* CsCl-type IrAl (110) surface, 19.0 Å film: LDA (remark: doubtful: it includes the strain energy of another functional's geometry) surface energy σ 2.09 J m-2
* TiHfCN in R3m, (11-20) surface, 4.7 Å film: PBEsol surface energy σ 3.54 J m-2
* MnP-type NiSi in Pnma, (001) surface, 11.3 Å film: r²SCAN+rVV10 (remark: doubtful: it includes the strain energy of another functional's geometry) surface energy σ 2.33 J m-2
* zinc-blende InSb in F-43m, (110) surface, 14.1 Å film: PBE surface energy σ 0.35 J m-2
* CoPd (10-10) surface in R-3m, #166, 6.2 Å film: PBE surface energy σ 1.61 J m-2
* MoPt2-type VPt2 (001) surface in Immm, #71, 12.6 Å film: PET-OMAD-S (machine-learned potential) surface energy σ 2.34 J m-2
* TiSiC2 (11-20) surface in P63mc, #186, 7.9 Å film: PBEsol surface energy σ 1.99 J m-2
* VTaC2 in R-3m, (11-20) surface, 7.7 Å film: PET-MAD-S 1.6 (machine-learned potential) surface energy σ 3.56 J m-2